formula, space group, theory, result
TlBF4, Pnma, r²SCAN, "rms displacement at 298 K (F, a) 0.242 Å; rms displacement at 298 K (F, b) 0.235 Å; rms displacement at 298 K (F, c) 0.239 Å"
C3N6Sm2, C2/m, r²SCAN, "rms displacement at 298 K (N, a) 0.104 Å; rms displacement at 298 K (N, b) 0.113 Å; rms displacement at 298 K (N, c) 0.073 Å"
B4FeO7, P21/m, r2SCAN+U, "rms displacement at 298 K (O, a) 0.062 Å; rms displacement at 298 K (O, b) 0.060 Å; rms displacement at 298 K (O, c) 0.062 Å"
Al2MgO6V, P1, r2SCAN+U, "rms displacement at 298 K (Mg, a) 0.064 Å; rms displacement at 298 K (Mg, b) 0.065 Å; rms displacement at 298 K (Mg, c) 0.070 Å; rms displacement at 298 K (Al, a) 0.058 Å; rms displacement at 298 K (Al, b) 0.060 Å; rms displacement at 298 K (Al, c) 0.060 Å"
CdMg30O32Zn, P4/mmm, r²SCAN, "rms displacement at 298 K (Mg, c) 0.064 Å; rms displacement at 298 K (Mg, perpendicular to c) 0.064 Å; rms displacement at 298 K (Cd, c) 0.058 Å; rms displacement at 298 K (Cd, perpendicular to c) 0.058 Å; rms displacement at 298 K (Zn, c) 0.069 Å; rms displacement at 298 K (Zn, perpendicular to c) 0.066 Å"
Sr3ErRhO6, R-3c, r²SCAN, "rms displacement at 298 K (O, c) 0.074 Å; rms displacement at 298 K (O, perpendicular to c) 0.084 Å"
MgS4ScY, Imma, r²SCAN, "rms displacement at 298 K (Sc, a) 0.090 Å; rms displacement at 298 K (Sc, b) 0.099 Å; rms displacement at 298 K (Sc, c) 0.092 Å; rms displacement at 298 K (S, a) 0.092 Å; rms displacement at 298 K (S, b) 0.096 Å; rms displacement at 298 K (S, c) 0.094 Å"
FOV, P21, r2SCAN+U, "rms displacement at 298 K (F, a) 0.090 Å; rms displacement at 298 K (F, b) 0.094 Å; rms displacement at 298 K (F, c) 0.078 Å"
BaSn2Te3, P-3m1, r2SCAN+rVV10, "rms displacement at 298 K (Ba, c) 0.121 Å; rms displacement at 298 K (Ba, perpendicular to c) 0.106 Å; rms displacement at 298 K (Sn, c) 0.138 Å; rms displacement at 298 K (Sn, perpendicular to c) 0.150 Å; rms displacement at 298 K (Te, c) 0.105 Å; rms displacement at 298 K (Te, perpendicular to c) 0.109 Å"
Ba4Co3NbO12, P1, r2SCAN+U, "rms displacement at 298 K (Ba, a) 0.074 Å; rms displacement at 298 K (Ba, b) 0.074 Å; rms displacement at 298 K (Ba, c) 0.084 Å; rms displacement at 298 K (Co, a) 0.058 Å; rms displacement at 298 K (Co, b) 0.058 Å; rms displacement at 298 K (Co, c) 0.054 Å"
Ba4Bi2O, I4mm, r2SCAN+rVV10, "rms displacement at 298 K (Ba, c) 0.123 Å; rms displacement at 298 K (Ba, perpendicular to c) 0.119 Å; rms displacement at 298 K (Bi, c) 0.105 Å; rms displacement at 298 K (Bi, perpendicular to c) 0.114 Å; rms displacement at 298 K (O, c) 0.150 Å; rms displacement at 298 K (O, perpendicular to c) 0.104 Å"
As2Co2O8Sr, P-1, r2SCAN+U, "rms displacement at 298 K (Sr, a) 0.105 Å; rms displacement at 298 K (Sr, b) 0.093 Å; rms displacement at 298 K (Sr, c) 0.083 Å; rms displacement at 298 K (Co, a) 0.082 Å; rms displacement at 298 K (Co, b) 0.104 Å; rms displacement at 298 K (Co, c) 0.085 Å"
S2Y, C2/m, r²SCAN, "rms displacement at 298 K (Y, a) 0.082 Å; rms displacement at 298 K (Y, b) 0.088 Å; rms displacement at 298 K (Y, c) 0.085 Å; rms displacement at 298 K (S, a) 0.079 Å; rms displacement at 298 K (S, b) 0.098 Å; rms displacement at 298 K (S, c) 0.090 Å"
ErSeI, Pmmn, r2SCAN+rVV10, "rms displacement at 298 K (Er, a) 0.096 Å; rms displacement at 298 K (Er, b) 0.089 Å; rms displacement at 298 K (Er, c) 0.133 Å; rms displacement at 298 K (Se, a) 0.105 Å; rms displacement at 298 K (Se, b) 0.079 Å; rms displacement at 298 K (Se, c) 0.133 Å"
InScTe3, Cmc21, r2SCAN+rVV10, "rms displacement at 298 K (Te, a) 0.116 Å; rms displacement at 298 K (Te, b) 0.126 Å; rms displacement at 298 K (Te, c) 0.124 Å"
Bi6O20P4Sr, P-1, r²SCAN, "rms displacement at 298 K (Sr, a) 0.097 Å; rms displacement at 298 K (Sr, b) 0.094 Å; rms displacement at 298 K (Sr, c) 0.108 Å; rms displacement at 298 K (Bi, a) 0.085 Å; rms displacement at 298 K (Bi, b) 0.086 Å; rms displacement at 298 K (Bi, c) 0.094 Å"
KAlSiS4, I-4, r2SCAN+rVV10, "rms displacement at 298 K (K, c) 0.200 Å; rms displacement at 298 K (K, perpendicular to c) 0.147 Å; rms displacement at 298 K (Al, c) 0.129 Å; rms displacement at 298 K (Al, perpendicular to c) 0.111 Å; rms displacement at 298 K (Si, c) 0.128 Å; rms displacement at 298 K (Si, perpendicular to c) 0.114 Å"
O3Pm2, P-3m1, r²SCAN, "rms displacement at 298 K (Pm, c) 0.070 Å; rms displacement at 298 K (Pm, perpendicular to c) 0.072 Å; rms displacement at 298 K (O, c) 0.090 Å; rms displacement at 298 K (O, perpendicular to c) 0.088 Å"
monoclinic Gd2MoO6, -, r²SCAN, "rms displacement at 298 K (O, a) 0.088 Å; rms displacement at 298 K (O, b) 0.088 Å; rms displacement at 298 K (O, c) 0.089 Å"
BaFe2Se3, Pm, r2SCAN+rVV10, "rms displacement at 298 K (Ba, a) 0.177 Å; rms displacement at 298 K (Ba, b) 0.118 Å; rms displacement at 298 K (Ba, c) 0.146 Å; rms displacement at 298 K (Fe, a) 0.114 Å; rms displacement at 298 K (Fe, b) 0.095 Å; rms displacement at 298 K (Fe, c) 0.115 Å"
BiO3Sc, Pnma, r²SCAN, "rms displacement at 298 K (Bi, a) 0.079 Å; rms displacement at 298 K (Bi, b) 0.095 Å; rms displacement at 298 K (Bi, c) 0.077 Å; rms displacement at 298 K (Sc, a) 0.070 Å; rms displacement at 298 K (Sc, b) 0.066 Å; rms displacement at 298 K (Sc, c) 0.070 Å"
MgO4Te, Cmmm, r²SCAN, "rms displacement at 298 K (Mg, a) 0.066 Å; rms displacement at 298 K (Mg, b) 0.085 Å; rms displacement at 298 K (Mg, c) 0.061 Å; rms displacement at 298 K (Te, a) 0.048 Å; rms displacement at 298 K (Te, b) 0.065 Å; rms displacement at 298 K (Te, c) 0.044 Å"
Ba2F2S2Zn, P-4m2, r²SCAN, "rms displacement at 298 K (F, c) 0.115 Å; rms displacement at 298 K (F, perpendicular to c) 0.104 Å"
orthoferrite FeO3Tb, -, r2SCAN+U, "rms displacement at 298 K (Tb, a) 0.062 Å; rms displacement at 298 K (Tb, b) 0.070 Å; rms displacement at 298 K (Tb, c) 0.069 Å; rms displacement at 298 K (Fe, a) 0.063 Å; rms displacement at 298 K (Fe, b) 0.061 Å; rms displacement at 298 K (Fe, c) 0.063 Å"
Mg2O6TeZn, R3, r²SCAN, "rms displacement at 298 K (Mg, c) 0.079 Å; rms displacement at 298 K (Mg, perpendicular to c) 0.071 Å; rms displacement at 298 K (Zn, c) 0.099 Å; rms displacement at 298 K (Zn, perpendicular to c) 0.075 Å; rms displacement at 298 K (Te, c) 0.057 Å; rms displacement at 298 K (Te, perpendicular to c) 0.054 Å"
Pb2(CO3)Cl2, P4/mbm, r²SCAN, "rms displacement at 298 K (Cl, c) 0.166 Å; rms displacement at 298 K (Cl, perpendicular to c) 0.144 Å"
FeMg3O4, P21/m, r2SCAN+U, "rms displacement at 298 K (O, a) 0.066 Å; rms displacement at 298 K (O, b) 0.070 Å; rms displacement at 298 K (O, c) 0.067 Å"
AuCaIn, Pnma, r²SCAN, "rms displacement at 298 K (In, a) 0.112 Å; rms displacement at 298 K (In, b) 0.100 Å; rms displacement at 298 K (In, c) 0.098 Å"
double perovskite Ca2FeO6Os, P21/c, r2SCAN+U, "rms displacement at 298 K (Os, a) 0.052 Å; rms displacement at 298 K (Os, b) 0.051 Å; rms displacement at 298 K (Os, c) 0.051 Å; rms displacement at 298 K (O, a) 0.078 Å; rms displacement at 298 K (O, b) 0.079 Å; rms displacement at 298 K (O, c) 0.079 Å"
La2O2S3Sn, Pnma, r²SCAN, "rms displacement at 298 K (La, a) 0.074 Å; rms displacement at 298 K (La, b) 0.086 Å; rms displacement at 298 K (La, c) 0.073 Å; rms displacement at 298 K (Sn, a) 0.096 Å; rms displacement at 298 K (Sn, b) 0.082 Å; rms displacement at 298 K (Sn, c) 0.104 Å"
CoMn5, Cmmm, r²SCAN, "rms displacement at 298 K (Mn, a) 0.085 Å; rms displacement at 298 K (Mn, b) 0.083 Å; rms displacement at 298 K (Mn, c) 0.086 Å; rms displacement at 298 K (Co, a) 0.079 Å; rms displacement at 298 K (Co, b) 0.076 Å; rms displacement at 298 K (Co, c) 0.078 Å"
Hf6NO, R-3, r²SCAN, "rms displacement at 298 K (Hf, c) 0.061 Å; rms displacement at 298 K (Hf, perpendicular to c) 0.061 Å; rms displacement at 298 K (O, c) 0.066 Å; rms displacement at 298 K (O, perpendicular to c) 0.070 Å; rms displacement at 298 K (N, c) 0.063 Å; rms displacement at 298 K (N, perpendicular to c) 0.067 Å"